Relaxed structures from a DFT study of Cl on S's site at the perfect screw dislocation in ZnS (F-43m)

They can include metastable forms and reference structures, such as a clean host or a free molecule. Learned potentials proposed many of the starting structures, and made any amorphous part.

The defect in the dipole's cell (ClS287Zn288, charge -1), relaxed in r2SCAN:
576
Lattice="20.1315 -18.6379 1.9058 19.5898 18.6379 -1.9058 0 0 15.2456" pbc="T T T"
Zn 13.947 9.643 -0.695
Zn 27.178 9.752 -0.739
S 13.948 11.973 -0.662
Zn 24.968 6.643 -0.631
S 24.974 8.974 -0.595
S 22.772 5.849 -0.524
Zn 18.356 6.571 -0.525
S 18.36 8.904 -0.544
Zn 20.554 9.703 -0.512
Zn 16.14 12.754 -0.461
S 20.548 12.034 -0.407
Zn 22.742 12.835 -0.436
S 16.112 15.083 -0.227
S 22.698 15.164 -0.215
Zn 18.294 15.898 -0.158
S 1.889 -0.383 0.149
S 35.066 -0.467 0.233
Zn 4.069 0.427 0.206
Zn 37.246 0.359 0.195
Zn 25.156 -2.67 0.281
Zn 11.918 -2.742 0.396
S 8.472 -0.347 0.403
S 4.032 2.751 0.437
S 29.675 -3.453 0.553
Zn 30.458 0.339 0.555
Zn 6.223 3.537 0.614
Zn 32.727 3.453 0.622
S 6.223 5.865 0.663
Zn 29.651 -5.794 0.776
S 32.711 5.784 0.786
S 30.533 2.653 0.889
Zn 8.432 6.609 0.886
Zn 28.287 6.621 1.035
Zn 10.63 9.708 0.951
Zn 9.793 -5.758 1.123
S 10.655 2.681 1.065
S 12.85 5.78 1.123
S 28.285 8.954 1.136
Zn 10.636 0.351 1.163
S 15.055 8.88 1.227
S 7.588 -6.551 1.308
Zn 31.844 -3.013 1.346
Zn 12.863 3.442 1.272
Zn 26.071 3.541 1.314
S 26.08 5.868 1.259
Zn 15.053 6.548 1.281
Zn 23.863 9.739 1.325
S 9.806 -3.428 1.356
S 17.283 2.679 1.449
S 19.469 5.811 1.388
Zn 21.662 6.61 1.382
S 21.667 8.942 1.387
Zn 17.252 9.665 1.359
S 17.247 11.996 1.445
S 23.859 12.071 1.447
S 23.885 2.747 1.481
Zn 19.473 3.48 1.502
Zn 19.438 12.797 1.511
Zn 5.294 -2.661 1.629
S 15.128 -0.46 1.572
S 28.414 -0.356 1.571
S 21.737 -0.387 1.75
Zn 17.311 0.349 1.663
Zn 23.916 0.422 1.71
S 19.396 15.124 1.73
Zn 21.58 15.934 1.719
S 19.662 -3.512 2.062
Zn 15.253 -2.765 2.074
Zn 21.846 -2.706 2.084
S 5.171 -0.355 2.096
S 38.318 -0.421 2.094
Zn 0.781 0.39 2.078
S 26.293 -3.451 2.227
Cl 31.886 -0.604 2.211
Zn 34.104 0.375 2.176
Zn 19.759 -15.152 2.311
S 17.515 -6.637 2.345
Zn 19.704 -5.839 2.287
S 13.082 -3.557 2.308
Zn 28.475 -2.633 2.332
Zn 7.344 0.449 2.312
S 17.566 -15.954 2.355
S 19.744 -12.822 2.422
Zn 21.94 -12.026 2.436
S 21.939 -9.695 2.422
Zn 17.521 -8.966 2.443
S 24.129 -6.571 2.359
Zn 15.325 -12.081 2.524
Zn 24.137 -8.904 2.49
Zn 13.103 -5.871 2.549
Zn 26.331 -5.787 2.472
S 33.832 2.656 2.503
S 7.334 2.768 2.531
S 15.324 -9.751 2.575
S 28.557 -9.693 2.681
S 30.757 -6.592 2.734
Zn 31.599 6.585 2.716
Zn 29.367 3.487 2.803
S 9.539 5.816 2.82
Zn 10.899 -8.915 2.862
Zn 9.539 3.48 2.926
S 29.393 5.824 2.913
S 11.738 8.912 2.885
S 10.9 -6.582 2.983
Zn 11.745 6.576 3.002
Zn 32.965 -5.896 3.14
Zn 13.944 9.655 3.117
Zn 27.179 9.752 3.066
Zn 6.471 -5.778 3.243
S 11.807 -0.518 3.216
S 13.97 2.65 3.209
S 27.181 2.763 3.216
S 16.163 5.776 3.203
Zn 24.97 6.64 3.176
S 24.976 8.972 3.214
S 13.944 11.986 3.153
S 32.935 -3.563 3.33
Zn 16.165 3.442 3.333
S 22.775 5.847 3.285
Zn 18.358 6.57 3.287
S 18.363 8.903 3.267
Zn 20.557 9.701 3.299
Zn 8.595 -2.617 3.41
Zn 13.982 0.308 3.429
Zn 27.19 0.447 3.418
S 20.587 2.714 3.42
Zn 22.775 3.517 3.382
S 20.551 12.032 3.403
Zn 16.137 12.765 3.352
Zn 22.744 12.834 3.373
S 6.422 -3.443 3.487
Zn 35.122 -2.78 3.591
S 18.438 -0.421 3.598
S 25.02 -0.366 3.631
Zn 20.62 0.386 3.631
S 16.095 15.091 3.582
S 22.7 15.162 3.594
Zn 18.279 15.896 3.653
Zn 18.546 -2.739 3.944
S 16.368 -3.545 3.998
S 22.966 -3.48 4.019
S 1.885 -0.385 3.964
Zn 37.198 0.346 4.034
Zn 4.065 0.426 4.019
Zn 25.154 -2.677 4.085
S 35.001 -0.47 4.1
S 20.866 -15.921 4.204
S 20.816 -6.605 4.205
Zn 16.404 -5.867 4.246
Zn 23.009 -5.809 4.243
Zn 11.919 -2.742 4.207
S 8.473 -0.348 4.214
S 4.031 2.75 4.249
Zn 16.453 -15.181 4.286
Zn 23.056 -15.119 4.252
S 23.049 -12.79 4.344
Zn 18.633 -12.062 4.335
S 18.631 -9.731 4.346
Zn 20.826 -8.936 4.32
S 16.434 -12.854 4.416
S 25.248 -9.67 4.413
S 14.215 -6.651 4.443
S 27.447 -6.56 4.412
S 29.645 -3.417 4.371
Zn 6.222 3.537 4.425
Zn 25.246 -12.002 4.461
Zn 14.213 -8.977 4.493
Zn 32.742 3.461 4.468
S 6.223 5.865 4.474
Zn 27.453 -8.898 4.56
Zn 29.647 -5.761 4.592
S 32.71 5.795 4.597
S 12.006 -9.719 4.737
S 30.478 2.827 4.741
Zn 8.432 6.61 4.697
Zn 28.279 6.634 4.841
Zn 10.63 9.717 4.759
Zn 9.793 -5.758 4.933
S 10.655 2.681 4.876
S 12.851 5.78 4.933
S 28.283 8.966 4.946
Zn 10.637 0.352 4.974
S 15.057 8.881 5.033
S 7.589 -6.551 5.116
Zn 12.864 3.442 5.083
Zn 26.066 3.543 5.135
S 26.078 5.87 5.07
Zn 15.054 6.549 5.09
Zn 23.866 9.738 5.135
S 9.807 -3.427 5.166
Zn 31.765 -2.723 5.238
S 19.472 5.809 5.199
Zn 21.666 6.608 5.193
S 21.67 8.94 5.197
Zn 17.253 9.667 5.168
Zn 30.149 0.686 5.284
S 17.285 2.678 5.26
S 23.882 2.746 5.294
Zn 19.476 3.477 5.313
S 17.249 11.997 5.252
S 23.862 12.07 5.257
Zn 19.44 12.797 5.319
Zn 5.295 -2.662 5.439
S 15.13 -0.459 5.383
S 28.171 -0.373 5.426
Zn 17.313 0.348 5.474
Zn 23.906 0.421 5.517
S 19.397 15.124 5.535
Zn 21.581 15.933 5.527
S 21.728 -0.389 5.561
S 19.657 -3.514 5.872
Zn 15.254 -2.764 5.885
Zn 21.84 -2.709 5.893
S 5.171 -0.356 5.906
S 38.307 -0.423 5.912
Zn 0.771 0.388 5.89
S 26.271 -3.457 6.049
Zn 19.752 -15.158 6.123
Zn 19.703 -5.84 6.098
S 13.083 -3.556 6.119
Zn 33.845 0.327 6.054
Zn 7.344 0.449 6.122
S 17.557 -15.961 6.169
S 19.742 -12.827 6.234
Zn 21.937 -12.03 6.248
S 21.936 -9.699 6.233
S 17.513 -6.638 6.156
S 24.123 -6.576 6.172
Zn 28.458 -2.667 6.182
Zn 15.327 -12.077 6.34
Zn 17.522 -8.966 6.254
Zn 24.134 -8.908 6.302
Zn 26.322 -5.794 6.287
S 31.691 -0.545 6.286
S 33.833 2.658 6.327
S 7.334 2.768 6.342
S 15.324 -9.748 6.386
Zn 13.103 -5.869 6.36
S 28.558 -9.692 6.492
S 30.757 -6.584 6.54
Zn 31.609 6.602 6.535
S 9.539 5.815 6.631
Zn 10.899 -8.91 6.673
Zn 9.539 3.479 6.737
Zn 29.342 3.596 6.712
S 29.382 5.897 6.748
S 11.739 8.911 6.692
S 10.901 -6.577 6.794
Zn 11.745 6.576 6.811
Zn 13.946 9.654 6.923
Zn 27.179 9.755 6.88
Zn 32.96 -5.865 6.951
S 11.808 -0.518 7.027
S 13.971 2.65 7.02
S 27.168 2.787 7.047
S 16.165 5.774 7.011
Zn 24.97 6.643 6.99
S 24.976 8.974 7.026
S 13.95 11.982 6.952
Zn 6.473 -5.779 7.053
Zn 16.167 3.44 7.144
S 22.775 5.846 7.098
Zn 18.36 6.569 7.096
S 18.365 8.902 7.075
Zn 20.559 9.7 7.109
S 32.936 -3.546 7.151
Zn 8.597 -2.617 7.22
Zn 13.984 0.308 7.241
S 20.588 2.714 7.233
Zn 22.776 3.516 7.198
S 20.554 12.031 7.212
Zn 16.139 12.767 7.159
Zn 22.747 12.833 7.183
S 6.424 -3.444 7.296
Zn 27.108 0.47 7.331
Zn 35.111 -2.764 7.413
S 18.437 -0.421 7.411
Zn 20.619 0.386 7.447
S 16.108 15.092 7.387
S 22.703 15.162 7.402
S 24.967 -0.367 7.467
Zn 18.288 15.899 7.46
S 16.368 -3.544 7.81
S 22.95 -3.485 7.831
Zn 18.546 -2.739 7.757
S 1.885 -0.386 7.771
Zn 37.178 0.349 7.845
Zn 4.065 0.426 7.828
Zn 25.134 -2.678 7.905
S 34.989 -0.456 7.911
S 20.862 -15.923 8.016
S 20.812 -6.608 8.017
Zn 11.92 -2.741 8.019
S 8.474 -0.348 8.024
Zn 16.446 -15.188 8.1
Zn 23.053 -15.122 8.064
Zn 18.631 -12.064 8.147
Zn 20.825 -8.938 8.132
Zn 16.406 -5.866 8.058
Zn 23.004 -5.813 8.056
S 4.03 2.75 8.06
S 16.433 -12.856 8.227
S 23.047 -12.792 8.156
S 18.63 -9.733 8.158
S 25.246 -9.673 8.224
S 27.446 -6.565 8.223
S 29.654 -3.437 8.188
Zn 6.221 3.536 8.236
Zn 25.245 -12.005 8.272
Zn 14.218 -8.971 8.306
S 14.216 -6.646 8.255
Zn 32.721 3.462 8.271
S 6.222 5.864 8.286
Zn 27.452 -8.902 8.371
Zn 29.65 -5.777 8.406
S 32.709 5.796 8.41
Zn 30.426 0.403 8.461
S 30.501 2.728 8.513
Zn 8.431 6.607 8.508
S 12.009 -9.705 8.55
Zn 10.632 9.707 8.57
Zn 9.794 -5.756 8.745
S 10.655 2.681 8.686
S 12.851 5.778 8.743
Zn 28.271 6.655 8.69
Zn 10.638 0.351 8.785
S 15.06 8.875 8.838
S 28.281 8.981 8.77
S 7.589 -6.548 8.929
Zn 12.864 3.441 8.893
S 26.072 5.883 8.891
Zn 15.055 6.544 8.899
Zn 23.865 9.738 8.949
S 9.807 -3.426 8.979
Zn 26.059 3.558 8.965
S 19.471 5.809 9.011
Zn 21.666 6.609 9.005
S 21.669 8.941 9.01
Zn 17.254 9.664 8.976
Zn 31.784 -2.737 9.069
S 17.285 2.679 9.073
S 23.878 2.751 9.115
Zn 19.476 3.478 9.126
S 17.255 11.995 9.058
S 23.861 12.071 9.07
Zn 19.444 12.796 9.128
Zn 5.299 -2.663 9.248
S 15.13 -0.459 9.196
S 28.295 -0.348 9.187
Zn 17.315 0.349 9.288
S 19.408 15.124 9.34
Zn 21.59 15.935 9.335
S 21.718 -0.389 9.383
Zn 23.889 0.427 9.361
S 19.655 -3.515 9.686
Zn 15.255 -2.763 9.698
Zn 21.837 -2.708 9.71
S 5.174 -0.356 9.715
S 38.312 -0.421 9.713
Zn 0.774 0.389 9.697
Zn 19.75 -15.159 9.935
Zn 19.702 -5.841 9.911
S 13.084 -3.554 9.932
S 26.265 -3.458 9.854
Zn 28.434 -2.626 9.948
Zn 33.849 0.315 9.87
Zn 7.346 0.449 9.932
S 17.558 -15.959 9.981
S 19.741 -12.827 10.045
S 21.936 -9.699 10.045
S 17.513 -6.638 9.968
S 24.123 -6.576 9.982
Zn 21.936 -12.031 10.059
Zn 17.522 -8.967 10.066
Zn 24.133 -8.908 10.113
Zn 26.324 -5.794 10.096
S 31.674 -0.522 10.114
S 33.832 2.653 10.129
Zn 15.326 -12.079 10.151
S 15.325 -9.749 10.198
Zn 13.105 -5.867 10.173
S 7.335 2.767 10.153
S 28.558 -9.695 10.303
Zn 31.602 6.592 10.346
S 30.763 -6.596 10.351
S 9.539 5.813 10.442
Zn 10.901 -8.906 10.489
Zn 9.539 3.478 10.548
Zn 29.383 3.514 10.471
S 29.392 5.843 10.549
S 11.74 8.905 10.505
S 10.901 -6.574 10.607
Zn 11.745 6.571 10.622
Zn 32.969 -5.883 10.75
Zn 13.951 9.637 10.731
Zn 27.177 9.759 10.704
S 11.807 -0.518 10.839
S 13.97 2.65 10.832
S 27.185 2.777 10.849
S 16.163 5.776 10.824
Zn 24.967 6.647 10.812
S 24.974 8.977 10.843
S 13.963 11.963 10.751
Zn 6.472 -5.779 10.867
S 22.773 5.85 10.913
Zn 18.358 6.571 10.908
S 18.362 8.903 10.888
Zn 20.556 9.702 10.921
S 32.958 -3.566 10.954
Zn 8.596 -2.616 11.033
S 20.587 2.716 11.049
Zn 16.165 3.442 10.955
Zn 22.775 3.52 11.017
S 20.551 12.034 11.025
Zn 16.149 12.759 10.966
Zn 22.744 12.835 10.996
S 6.423 -3.443 11.109
Zn 13.982 0.308 11.052
Zn 27.182 0.456 11.091
Zn 35.129 -2.768 11.215
S 18.437 -0.42 11.227
S 16.129 15.085 11.187
S 22.701 15.164 11.217
S 25.016 -0.361 11.272
Zn 20.619 0.388 11.27
Zn 18.306 15.897 11.266
S 16.368 -3.545 11.623
S 22.958 -3.48 11.644
Zn 18.545 -2.738 11.571
S 1.894 -0.384 11.576
Zn 4.072 0.427 11.637
Zn 37.192 0.352 11.646
Zn 25.143 -2.671 11.715
S 35.01 -0.463 11.715
S 20.864 -15.922 11.827
S 20.815 -6.606 11.829
Zn 11.92 -2.741 11.831
S 8.473 -0.347 11.836
Zn 16.44 -15.191 11.909
Zn 23.054 -15.121 11.875
Zn 20.825 -8.937 11.943
Zn 16.405 -5.867 11.87
Zn 23.008 -5.809 11.867
S 4.033 2.751 11.871
S 16.433 -12.858 12.039
S 23.047 -12.791 11.967
Zn 18.63 -12.065 11.958
S 18.63 -9.733 11.969
S 25.246 -9.673 12.035
S 27.447 -6.567 12.032
S 29.66 -3.446 11.971
Zn 6.223 3.536 12.047
Zn 25.245 -12.005 12.083
Zn 14.216 -8.975 12.117
S 14.216 -6.649 12.067
Zn 32.722 3.451 12.067
S 6.223 5.864 12.097
Zn 27.452 -8.904 12.181
Zn 29.652 -5.781 12.21
Zn 30.506 0.353 12.157
S 32.71 5.786 12.22
S 30.517 2.682 12.307
Zn 8.432 6.606 12.319
S 12.007 -9.713 12.362
Zn 10.632 9.701 12.38
S 10.655 2.681 12.498
Zn 28.285 6.625 12.485
Zn 9.793 -5.755 12.559
Zn 10.637 0.351 12.597
S 12.85 5.778 12.557
S 28.285 8.959 12.578
S 7.588 -6.545 12.745
Zn 12.863 3.441 12.705
S 26.079 5.871 12.701
Zn 15.054 6.545 12.713
S 15.056 8.877 12.657
S 9.806 -3.425 12.791
Zn 31.788 -2.754 12.845
Zn 26.079 3.542 12.768
S 19.468 5.812 12.823
Zn 21.661 6.612 12.818
S 21.665 8.944 12.823
Zn 17.252 9.664 12.791
Zn 23.861 9.741 12.763
S 17.282 2.68 12.885
S 23.89 2.75 12.925
Zn 19.472 3.481 12.938
S 17.249 11.995 12.876
S 23.858 12.073 12.884
Zn 19.44 12.797 12.943
S 15.127 -0.459 13.008
S 28.35 -0.339 12.979
Zn 5.297 -2.662 13.062
Zn 17.31 0.35 13.1
S 21.743 -0.384 13.195
Zn 23.926 0.425 13.165
S 19.401 15.125 13.16
Zn 21.585 15.935 13.151
S 19.66 -3.512 13.497
Zn 15.253 -2.764 13.51
Zn 21.843 -2.705 13.522
S 5.173 -0.355 13.529
S 38.336 -0.421 13.51
Zn 0.794 0.394 13.503
Zn 19.753 -15.156 13.745
Zn 19.704 -5.838 13.722
S 13.083 -3.557 13.743
S 26.284 -3.453 13.665
Zn 28.451 -2.615 13.717
Zn 33.866 0.317 13.655
Zn 7.345 0.449 13.745
S 17.561 -15.957 13.79
S 17.515 -6.638 13.78
S 24.128 -6.572 13.793
S 19.743 -12.825 13.856
Zn 21.938 -12.028 13.87
S 21.938 -9.696 13.856
Zn 17.521 -8.967 13.877
Zn 24.136 -8.904 13.924
Zn 26.331 -5.791 13.905
S 31.703 -0.545 13.882
S 33.836 2.651 13.936
Zn 15.324 -12.083 13.961
S 15.325 -9.752 14.009
Zn 13.103 -5.87 13.984
S 7.335 2.768 13.965
S 28.558 -9.697 14.114
S 30.766 -6.601 14.16
Zn 31.603 6.585 14.154
Zn 10.899 -8.913 14.299
Zn 29.408 3.478 14.27
S 9.539 5.814 14.255
S 11.737 8.909 14.32
S 10.901 -6.58 14.418
Zn 9.539 3.478 14.36
S 29.401 5.813 14.354
Zn 11.745 6.573 14.435
Zn 32.984 -5.931 14.548
S 13.968 2.65 14.644
S 16.161 5.777 14.638
Zn 6.47 -5.777 14.681
S 33.011 -3.61 14.702
S 11.806 -0.518 14.65
S 27.203 2.761 14.659
Zn 8.595 -2.616 14.845
Zn 16.164 3.443 14.768
Zn 22.774 3.52 14.819
S 6.421 -3.442 14.923
Zn 13.98 0.308 14.864
Zn 27.235 0.439 14.906
S 20.586 2.716 14.856
Zn 35.168 -2.787 15.019
S 18.438 -0.42 15.034
S 25.056 -0.358 15.083
Zn 20.62 0.388 15.071
S 16.368 -3.545 15.434
Zn 18.546 -2.738 15.381
S 22.969 -3.476 15.454
S 20.868 -15.919 15.637
S 20.818 -6.603 15.64
Zn 16.445 -15.189 15.717
Zn 23.058 -15.118 15.686
Zn 16.404 -5.868 15.681
Zn 23.012 -5.806 15.678
S 16.435 -12.857 15.85
S 23.049 -12.789 15.778
Zn 18.632 -12.062 15.768
S 18.632 -9.731 15.78
S 25.247 -9.671 15.846
Zn 20.827 -8.934 15.755
S 27.448 -6.567 15.843
Zn 25.247 -12.003 15.895
Zn 14.214 -8.978 15.928
S 14.215 -6.652 15.878
Zn 27.453 -8.905 15.993
S 12.007 -9.72 16.173
